First-principles data

| Compound | Symmetry | Case | Functional | Remark | Result |
|---|---|---|---|---|---|
| w-aluminium nitride | - | point defect P_Al, charge -1, spin 1/2, about Cs symmetry, nucleus: Al with 4 N at 1.88 to 1.90 Å, 5.03 Å from the atom with the most spin, mean of 2 alike | DD-PBE0 on HSE06 geometries | this charge is never the stable one; the isotropic part lacks core polarization | ²⁷Al isotropic hyperfine coupling constant 9.74 MHz; b(²⁷Al) = (A_∥ − A_iso)/2 0.66 MHz |
| dissociative electron ionisation of an isolated SbCl3(NH3) molecule giving neutral SbCl2(NH3), Cl⁺ and 2 outgoing electrons | - | - | ωB97M-V//ωB97X-D3(BJ) | not checked against measurements | thermodynamic threshold energy at 0 K 16.43 eV |
| gas-phase dissociation Ru(C4H6)(CO)⁻ → Ru(CO)⁻ + 1,3-C4H6 | - | ligand: butadiene | ωB97M-V//ωB97X-D3(BJ) | not checked against measurements | fragmentation energy at 0 K 2.39 eV |
| (001)Si/SiO2 structure at 1.5% equibiaxial compressive strain | - | Si atom (bonded to 4 Si at 2.32 to 2.34 Å; 2.8 Å from the defect's centre; 7.7 Å into the Si from the interface) at interstitial H (charge +1; 8.1 Å into the Si from the interface) in a stack | HSE06 ΔSCF | atoms' shifts narrowly missed their lab check; one small model of the interface; the frozen core made Si's shifts 12% too large in test molecules | Si 2p binding energy shift with respect to the same atom without the defect 0.39 eV |
| (101)-oriented α-cristobalite SiO2 with 4.9 single surface silanol groups per square nanometer | - | etch step (*O)2SiF2 + CHF3(g) → (*O)SiF3 + *OCHF2 (CHF3 breaking the Si-O back bond; once the site has reacted with 1 HF), 1.63 nm² surface cell | r2SCAN+rVV10 | charges from the smooth valence density | combined Bader charge at the saddle point of the atoms originally in the gas phase -0.04 e; total Bader charge of the gas-derived atoms in the adsorbed product state -0.26 e |
| amorphous InGaZnO4 cooled from the melt at 270 K/ps | - | In atom (bonded to 6 O; to 5 O without the defect; 3.51 Å from the defect) at interstitial H (charge -1; as a hydroxyl; nearest metals Zn at 2.2 Å, Zn at 2.3 Å, In at 2.5 Å, In at 2.6 Å and In at 2.7 Å) | r²SCAN | such values missed their lab check, which had only other elements; a learned potential made the glass; metals trap two of the electrons, and in HSE06 such forms are almost never as stable as charge +1; includes a lasting rearrangement of the glass | ¹¹⁵In NQCC (C_Q) 162 MHz; asymmetry parameter of the nuclear quadrupole interaction 0.63 |
| gas-phase ion-pair dissociation e⁻ + HNSi → SiN⁺ + H⁻ + e⁻ | - | parent molecule: iminosilylene | ωB97M-V//ωB97X-D3(BJ) | not checked against measurements | thermodynamic threshold energy at 0 K 14.46 eV |
| gas-phase reaction Cr(nacnac)3 → Cr(nacnac)2 + nacnac | - | nacnac: N,N'-dimethyl-2,4-pentanediiminato | a collision-limit estimate on ωB97M(2)//PBE0-D3(BJ) | not checked against measurements | log10 of an upper bound on the high-pressure rate constant in s⁻¹ at 200 °C -12.4; log10 of an upper bound on the high-pressure rate constant in s⁻¹ at 300 °C -6.2; log10 of an upper bound on the high-pressure rate constant in s⁻¹ at 400 °C -1.9 |
| gaseous AsF2Cl | - | name: chlorodifluoroarsine | ωB97M-V//ωB97X-D3(BJ) | - | Cl 3p weight in the hole orbital created by vertical ionization 44 %; As 4s weight in the hole orbital created by vertical ionization 18 %; As 4p weight in the hole orbital created by vertical ionization 18 %; F 2p weight in the hole orbital created by vertical ionization 18 %; root-mean-square (RMS) radius of the orbital from which the electron is removed in vertical ionization 1.8 angstrom |
| Si(100)-(2×1) fully terminated by H–Si–Si–OH dimers, all oriented the same way along the row | - | reaction O-H* + BCl3 → O-BCl2* + HCl (first ligand exchange), 1.18 nm² supercell | transition-state theory on HSE06-D3(BJ)//r2SCAN+rVV10 with a ωB97M-V cluster correction | r2SCAN+rVV10 missed its lab check on barriers | base-10 logarithm of the forward reaction rate (s⁻¹ per vacant site) for the gaseous reactant at 1 Torr and 200 °C 1.1; base-10 logarithm of the forward reaction rate (s⁻¹ per vacant site) for the gaseous reactant at 1 Torr and 300 °C 1.0; base-10 logarithm of the forward reaction rate (s⁻¹ per vacant site) for the gaseous reactant at 1 Torr and 400 °C 1.0; log10(k/s⁻¹) from the adsorbed state at 100 °C -1.1; log10(k/s⁻¹) from the adsorbed state at 200 °C 2.0; log10(k/s⁻¹) from the adsorbed state at 300 °C 3.9 |
| monoclinic P21/c HfO2 with 18.8% cation-site Sc doping and 4.69% of O sites vacant for charge compensation | - | fully relaxed, single Hf26Sc6O61 SQS | LDA | - | tr(ε^S)/3 (static, relative) 16.6; lowest principal low-frequency permittivity at constant strain, electronic plus ionic 14.3; middle principal static relative permittivity at fixed strain 17.0; largest principal low-frequency dielectric constant, clamped (fixed strain) 18.4 |
| β-Si3N4(0001) with 6.0 NH2 and 6.0 NH per nm² | - | gain peak (mostly the wag of NH2 bonded to Mo and Si) in the infrared difference spectrum (after less before, reacting groups only, field normal to the surface, 20 cm-1 line width) of the step Mo(CO)6 → Mo(CO)5* + CO, 1.5 nm² cell | r2SCAN+rVV10 | such values missed their lab check in r2SCAN+rVV10; the product may have lower forms | harmonic normal-mode frequency 1004 cm^-1 |
| the gas-phase insertion IrH(CO)4 + SiH2 → Ir(SiH3)(CO)4 | - | - | ωB97M-V//ωB97X-D3(BJ) | this method missed its lab check on transition metals' reaction enthalpies | enthalpy change of the reaction at 298 K -257.9 kJ mol⁻¹; ΔG of reaction at 100 °C and 1 bar -199.7 kJ mol⁻¹; ΔG of reaction at 200 °C and 1 bar -183.3 kJ mol⁻¹; ΔG of reaction at 300 °C and 1 bar -167.0 kJ mol⁻¹; ΔG of reaction at 400 °C and 1 bar -150.7 kJ mol⁻¹ |
| bcc Mo(110) / 3 atomic planes of Ta-terminated rock-salt TaN(111) / CsCl-type NiAl(110) junction | - | layers named in order from the bottom, domain matching 6:5:4 in surface cells, strain within 3.6%, close-packed rows offset in azimuth by 19° then 25° relative to the preceding layer | r²SCAN | an idealized interface | interlayer distance from the underlying Mo to the TaN 2.37 angstrom; shortest Mo-N contact at the bottom TaN-on-Mo interface 3.67 angstrom; shortest Mo-Ta contact at the bottom TaN-on-Mo interface 2.61 angstrom |
| 5-layer stack of BN in Ab Ba Cb Ba Ab stacking | - | bottom-up stacking notation, uppercase anions | LDA | not checked against measurements | average electrostatic potential at the atoms of layer 2 relative to those of layer 1 (layers numbered from the bottom) 12.7 mV; average electrostatic potential at the atoms of layer 3 relative to those of layer 2 (layers numbered from the bottom) -140.4 mV; average electrostatic potential at the atoms of layer 4 relative to those of layer 3 (layers numbered from the bottom) 140.4 mV; average electrostatic potential at the atoms of layer 5 relative to those of layer 4 (layers numbered from the bottom) -12.7 mV |
| amorphous Si2N2O with 1.7 NH2, 3.4 OH and 3.4 NH per nm² | - | reaction O-H* + Si2H6 → O-SiH2(SiH3)* + H2, 1.18 nm² cell, gas at 10 Pa | transition-state theory on r2SCAN+rVV10 | this method missed its lab check on sticking probabilities; its edge-sharing tetrahedra may be unusually reactive; one patch of a glass that a learned potential made; the slab has a lower form | Arrhenius activation energy of the surface reaction starting from the adsorbed state at 250 °C 1.31 eV; log10(A / s⁻¹) for the reaction from the adsorbed state at 250 °C 12.0; log10[k(250 °C)/s⁻¹] for the adsorbed precursor state reacting -0.6; decadic logarithm of the reverse reaction rate constant, k in s⁻¹, at 250 °C -5.9; decadic logarithm of the reaction probability per incident molecule at 250 °C -12.9 |
| an adlayer of PtCp on Si-terminated PtSi(011) (axes b < a < c) | - | 1.58 nm² cell | rev-vdW-DF2 | not checked against measurements | average formation energy per adsorbate with respect to solid Pt, CH4 gas and H2 gas, 0.6 adsorbates/nm² 5.09 eV; average formation energy per adsorbate with respect to solid Pt, CH4 gas and H2 gas, 1.9 adsorbates/nm² 5.02 eV; average formation energy per adsorbate with respect to solid Pt, CH4 gas and H2 gas, 2.5 adsorbates/nm² 5.09 eV; average formation energy per adsorbate with respect to solid Pt, CH4 gas and H2 gas, 3.2 adsorbates/nm² 5.13 eV; average formation energy per adsorbate with respect to solid Pt, CH4 gas and H2 gas, 5.1 adsorbates/nm² 5.64 eV |
| B2 ZnLu | No. 221 | r2SCAN lattice parameters and atomic positions | r2SCAN + SOC | - | average Fermi velocity 5.99 ×10⁵ m/s |
| the gas-phase dissociation LaCl3 → LaCl2 + Cl | - | - | ωB97M-V//ωB97X-D3(BJ) | not checked against measurements | 0 K bond dissociation energy 5.39 eV |
| an O vacancy near the interface of amorphous Al2O3 on amorphous In3GaZn2O8 | - | 0.4 Å into the amorphous Al2O3 from interface 2, total charge +1, reaction: H in the O vacancy → the vacancy + H on a nearby anion | r2SCAN + harmonic transition-state theory | one path at one site in one model; only H's modes are counted; no tunnelling; not checked against measurements | hydrogen-to-deuterium isotope effect on the forward reaction rate at 125 °C 2.1; hydrogen-to-deuterium isotope effect on the forward reaction rate at 400 °C 1.7 |
| O-site N in amorphous Ga-Zn mixed oxide ([Ga]:[Zn] = 2:1) | - | 3-fold O site, pre-defect distances 1.81/1.88 Å to Ga and 1.99 Å to Zn | HISS | a learned potential made the glass; not checked against measurements, and a related check on crystals missed; a single hole may be bound too weakly; one site in one model | effective electron–electron correlation energy U 1.20 eV |
| In2O3 (amorphous) | - | O atom (of a hydroxyl; neighbours In at 2.14 Å (which has 5 O), In at 2.25 Å (6 O); H at 0.989 Å; 0.99 Å from the defect) at interstitial H (charge +1; as a hydroxyl; nearest metals In at 2.7 Å, In at 2.7 Å, In at 2.8 Å, In at 3.1 Å and In at 3.3 Å) | r2SCAN with half a core hole | such values missed their lab check; a learned potential made the glass; includes a lasting rearrangement of the glass | O K-edge XAS onset shift vs. the same atom in the defect-free structure 2.02 eV; O K-edge XANES centroid shift (same atom, with defect minus without) 1.72 eV |
| V_O defect in the interface region of Al2O3 on Ge(001) | - | depth 3.5 Å in a-Al2O3 from interface 1, top Ge(001) face/Al2O3, site bound to 3 Al | HSE06 | one site in one model; a metastable level; this method missed its lab check | thermodynamic transition level ε(+1/0) relative to the Ge valence band maximum 0.60 eV; trap depth below the Ge conduction band, +1/0 transition 0.06 eV; Fermi level above the amorphous Al2O3 VBM at which charge states +1 and 0 have equal formation energy 2.87 eV; depth of the (+1/0) defect level below the conduction band edge of amorphous Al2O3 2.56 eV |
| gas-phase reaction Ru(EtCp)(dmpd) + Si(OH)(NH2)3 → Ru(OSi(NH2)3)(dmpd) + EtCpH | - | second reactant: a molecular model of a silanol on nitride; surface modeled: silicon nitride; EtCpH: 1-ethylcyclopentadiene, dmpd: 2,4-dimethylpentadienyl | ωB97X-D3(BJ) | another of the model's groups binds in the highest saddle, which may lie too low | activation entropy at 298 K and 1 bar relative to the separated reactants on the singlet surface -216.1 J/(mol K); zero-point vibrational energy contribution to the enthalpy of activation from separated reactants along the singlet path -5.6 kJ mol⁻¹ |